Computed values

Q: What does HSE06 give for TiSnPb$_{2}$O$_{6}$ (R3m, #160) (+1% biaxial strain in the (0001) plane)?
A: The calculated smallest direct gap is 3.979 eV.